Simulation summary

methylated silica glass (SiCOH) with three Si atoms per methyl group (simulation cell Si₃₀C₁₀O₅₅H₃₀), reaction Si-O + HBr → Si-Br + H-O of one molecule with one Si-O bond, at one typical 1.61 Å bond of the attacked SiO4 unit, leaving O shared by 2 Si with a bond angle of 138°, product-state values | r2SCAN+rVV10 (remark: the glass is a bond-switching model) | distance from the attacked Si to the leaving O 2.58 Å | distance from the attacked Si to the molecule's Br 2.21 Å | distance from the molecule's Br to the transferred H 3.26 Å | distance from the leaving O to the transferred H 0.97 Å
borophosphosilicate glass with three B and two P to 14 Si (modelled as Si28B6P4O75), reaction Si-O + H2S → Si-SH + H-O of one molecule with one Si-O bond, at one 1.62 Å bond picked as typical, with the attacked Si bonded to 4 O, and the leaving O to 2 Si at an angle of 143° to the bond, at the transition state | r2SCAN+rVV10 (remark: the glass is a bond-switching model) | distance from the attacked Si to the leaving O 2.01 Å | distance from the attacked Si to the molecule's S 2.26 Å | distance from the molecule's S to the transferred H 2.03 Å | distance from the leaving O to the transferred H 1.01 Å
a-SiOC (9 at.% C, H-free, Si₄₂C₁₀O₆₄ supercell), reaction Si-O + H2S → Si-SH + H-O of one molecule with one Si-O bond, product structure, for one Si–O bond (1.68 Å, Si–O–Si angle 125°) chosen for a low-lying TS, with 3 O and 1 C around the attacked Si and 2 Si around the leaving O | r2SCAN+rVV10 (remark: the glass is a bond-switching model) | distance from the attacked Si to the leaving O 3.58 Å | distance from the attacked Si to the molecule's S 2.16 Å | distance from the molecule's S to the transferred H 2.08 Å | distance from the leaving O to the transferred H 0.98 Å
organosilicate glass (SiCOH) with CH3/Si = 1 (Si₂₂C₂₂O₃₃H₆₆ model), reaction Si-O + H2S → Si-SH + H-O of one molecule with one Si-O bond, at one 1.65 Å bond picked for a low product, with the attacked Si bonded to 3 O and 1 C, and the leaving O to 2 Si at an angle of 128° to the bond, in the product | r2SCAN+rVV10 (remark: the glass is a bond-switching model) | distance from the attacked Si to the leaving O 3.80 Å | distance from the attacked Si to the molecule's S 2.15 Å | distance from the molecule's S to the transferred H 2.42 Å | distance from the leaving O to the transferred H 0.97 Å
OSG network (SiCOH) of composition Si₃₂C₁₆O₄₈H₃₂ whose bridging units are 25% CH₂, reaction Si-O + CH3OH → Si-OCH3 + H-O of one molecule with one Si-O bond, with the unreacted molecule next to a single site chosen for low TS energy (bond length 1.64 Å, attacked Si bound to 3 O and 1 C, leaving O bound to 2 Si at 131° to the bond) | r2SCAN+rVV10 (remark: the glass is a bond-switching model) | distance from the attacked Si to the leaving O 1.64 Å | distance from the attacked Si to the molecule's O 5.31 Å | distance from the molecule's O to the transferred H 0.97 Å | distance from the leaving O to the transferred H 5.43 Å
SiOₓ (amorphous, x = 1.75, cell formula Si₄₀O₇₀), reaction Si-O + H2 → Si-H + H-O of one molecule with one Si-O bond, at one 1.63 Å bond picked as typical, with the attacked Si bonded to 3 O and 1 Si, and the leaving O to 2 Si at an angle of 144° to the bond, in the product | r2SCAN+rVV10 (remark: the glass is a bond-switching model) | distance from the attacked Si to the leaving O 3.05 Å | distance from the attacked Si to the molecule's attacking H 1.47 Å | distance from the molecule's attacking H to the transferred H 2.31 Å | distance from the leaving O to the transferred H 0.97 Å